Computed values

Within r²SCAN, Fe5 Ga7 Y1 in Imm2, No. 44 is found to have an Y 4d contribution to N(E_F) in states per eV per Y atom of 0.47, a Fe 3d contribution to N(E_F) in states per eV per Fe atom of 0.68, a Ga 4s contribution to N(E_F) in states per eV per Ga atom of 0.031 and a Ga 4p contribution to N(E_F) in states per eV per Ga atom of 0.16. Within r²SCAN, Mn1 Ni14 Zn1 in Amm2, No. 38 is found to have a Mn 3d contribution to N(E_F) in states per eV per Mn atom of 0.22, a Ni 3d contribution to N(E_F) in states per eV per Ni atom of 1.00 and a Zn 3d contribution to N(E_F) in states per eV per Zn atom of 0.015. VMo2 in Cmcm was studied in r²SCAN, where its V 3d contribution to N(E_F) in states per eV per V atom equals 0.54 and its Mo 4d contribution to N(E_F) in states per eV per Mo atom equals 0.29. Within r²SCAN+rVV10, BaMo6Te6 in P-6 is found to have a Ba 5d contribution to N(E_F) in states per eV per Ba atom of 0.15, a Mo 4d contribution to N(E_F) in states per eV per Mo atom of 0.24, a Te 5s contribution to N(E_F) in states per eV per Te atom of 0.001 and a Te 5p contribution to N(E_F) in states per eV per Te atom of 0.046. Within r²SCAN+rVV10, Au1 Cu1 Se4 Tl2 in I-4, No. 82 is found to have a Tl 6s contribution to N(E_F) in states per eV per Tl atom of 0.010, a Tl 6p contribution to N(E_F) in states per eV per Tl atom of 0.004, a Cu 3d contribution to N(E_F) in states per eV per Cu atom of 0.055, an Au 5d contribution to N(E_F) in states per eV per Au atom of 0.040 and a Se 4p contribution to N(E_F) in states per eV per Se atom of 0.051. Within r²SCAN, Y2IrIn8 in P4/mmm is found to have an Y 4d contribution to N(E_F) in states per eV per Y atom of 0.46, an Ir 5d contribution to N(E_F) in states per eV per Ir atom of 0.38, an In 5s contribution to N(E_F) in states per eV per In atom of 0.083 and an In 5p contribution to N(E_F) in states per eV per In atom of 0.23. Ti6NbAl5 in Cmmm was studied in r²SCAN, where its Ti 3d contribution to N(E_F) in states per eV per Ti atom equals 1.25, its Nb 4d contribution to N(E_F) in states per eV per Nb atom equals 0.46 and its Al 3p contribution to N(E_F) in states per eV per Al atom equals 0.13. Within r²SCAN, C6 Ti5 W1 in C2/m, No. 12 is found to have a Ti 3d contribution to N(E_F) in states per eV per Ti atom of 0.36, a W 5d contribution to N(E_F) in states per eV per W atom of 0.63 and a C 2p contribution to N(E_F) in states per eV per C atom of 0.15. Within r²SCAN, TaNb14Ga in P4/mmm is found to have a Ta 5d contribution to N(E_F) in states per eV per Ta atom of 0.87, a Nb 4d contribution to N(E_F) in states per eV per Nb atom of 1.15, a Ga 4s contribution to N(E_F) in states per eV per Ga atom of 0.10 and a Ga 4p contribution to N(E_F) in states per eV per Ga atom of 0.33. In6 Mg5 Pd1 in Immm, No. 71 was studied in r²SCAN, where its Pd 4d contribution to N(E_F) in states per eV per Pd atom equals 0.28, its In 5s contribution to N(E_F) in states per eV per In atom equals 0.11 and its In 5p contribution to N(E_F) in states per eV per In atom equals 0.41. YbTi(PO4)2 in C2/m was studied in r²SCAN+U, where its Yb 5d contribution to N(E_F) in states per eV per Yb atom equals 0.009, its Yb 4f contribution to N(E_F) in states per eV per Yb atom equals 2.68, its Ti 3d contribution to N(E_F) in states per eV per Ti atom equals 1.14, its P 3p contribution to N(E_F) in states per eV per P atom equals 0.006 and its O 2p contribution to N(E_F) in states per eV per O atom equals 0.024. Ca3PdSn3Bi2 in P-62m was studied in r²SCAN+rVV10, where its Ca 3d contribution to N(E_F) in states per eV per Ca atom equals 0.25, its Pd 4d contribution to N(E_F) in states per eV per Pd atom equals 0.28, its Sn 5s contribution to N(E_F) in states per eV per Sn atom equals 0.099, its Sn 5p contribution to N(E_F) in states per eV per Sn atom equals 0.48, its Bi 6s contribution to N(E_F) in states per eV per Bi atom equals 0.042 and its Bi 6p contribution to N(E_F) in states per eV per Bi atom equals 0.32. Within r²SCAN+rVV10, Bi4 Sc3 Sr2 in P2_1/c, No. 14 is found to have a Sr 4d contribution to N(E_F) in states per eV per Sr atom of 0.29, a Sc 3d contribution to N(E_F) in states per eV per Sc atom of 1.00, a Bi 6s contribution to N(E_F) in states per eV per Bi atom of 0.005 and a Bi 6p contribution to N(E_F) in states per eV per Bi atom of 0.050. Within r²SCAN, Ca1 Ge4 Pd6 in P-6m2, No. 187 is found to have a Ca 3d contribution to N(E_F) in states per eV per Ca atom of 0.32, a Pd 4d contribution to N(E_F) in states per eV per Pd atom of 0.18, a Ge 4s contribution to N(E_F) in states per eV per Ge atom of 0.033 and a Ge 4p contribution to N(E_F) in states per eV per Ge atom of 0.35. Cr1 Pt14 Ta1 in P4/mmm, No. 123 was studied in r²SCAN, where its Ta 5d contribution to N(E_F) in states per eV per Ta atom equals 0.28, its Cr 3d contribution to N(E_F) in states per eV per Cr atom equals 0.82 and its Pt 5d contribution to N(E_F) in states per eV per Pt atom equals 0.95. Within r²SCAN+rVV10, Mo1 S2 Se2 V1 in P-6m2, No. 187 is found to have a V 3d contribution to N(E_F) in states per eV per V atom of 0.69, a Mo 4d contribution to N(E_F) in states per eV per Mo atom of 0.27, a Se 4p contribution to N(E_F) in states per eV per Se atom of 0.048 and a S 3p contribution to N(E_F) in states per eV per S atom of 0.066. Ni2 Ti1 Zn1 in P4/mmm, No. 123 was studied in r²SCAN, where its Ti 3d contribution to N(E_F) in states per eV per Ti atom equals 0.99, its Ni 3d contribution to N(E_F) in states per eV per Ni atom equals 0.65 and its Zn 3d contribution to N(E_F) in states per eV per Zn atom equals 0.011. Within r²SCAN, Al3 Ga1 Ir2 in Pmc2_1, No. 26 is found to have an Ir 5d contribution to N(E_F) in states per eV per Ir atom of 0.24, a Ga 4s contribution to N(E_F) in states per eV per Ga atom of 0.050, a Ga 4p contribution to N(E_F) in states per eV per Ga atom of 0.19 and an Al 3p contribution to N(E_F) in states per eV per Al atom of 0.16. C1 Co2 Ga2 La2 in C2/m, No. 12 was studied in r²SCAN, where its La 5d contribution to N(E_F) in states per eV per La atom equals 0.48, its La 4f contribution to N(E_F) in states per eV per La atom equals 0.066, its Co 3d contribution to N(E_F) in states per eV per Co atom equals 0.54, its Ga 4s contribution to N(E_F) in states per eV per Ga atom equals 0.028, its Ga 4p contribution to N(E_F) in states per eV per Ga atom equals 0.34 and its C 2p contribution to N(E_F) in states per eV per C atom equals 0.16. Within r²SCAN, Ho2Au in Pnma is found to have a Ho 5d contribution to N(E_F) in states per eV per Ho atom of 0.95 and an Au 5d contribution to N(E_F) in states per eV per Au atom of 0.080. Ag5 La4 Pd2 in P2/m, No. 10 was studied in r²SCAN, where its La 5d contribution to N(E_F) in states per eV per La atom equals 1.13, its La 4f contribution to N(E_F) in states per eV per La atom equals 0.11, its Pd 4d contribution to N(E_F) in states per eV per Pd atom equals 0.12 and its Ag 4d contribution to N(E_F) in states per eV per Ag atom equals 0.046. Within r²SCAN, hexagonal Laves phase HfCr2 is found to have a Hf 5d contribution to N(E_F) in states per eV per Hf atom of 0.29 and a Cr 3d contribution to N(E_F) in states per eV per Cr atom of 0.61. Within r²SCAN, Ir1 Pt4 in I4/m, No. 87 is found to have an Ir 5d contribution to N(E_F) in states per eV per Ir atom of 2.11 and a Pt 5d contribution to N(E_F) in states per eV per Pt atom of 1.24. Within r²SCAN, Al5 Ca2 Zn12 in R-3m, No. 166 is found to have a Ca 3d contribution to N(E_F) in states per eV per Ca atom of 0.27, a Zn 3d contribution to N(E_F) in states per eV per Zn atom of 0.008 and an Al 3p contribution to N(E_F) in states per eV per Al atom of 0.19.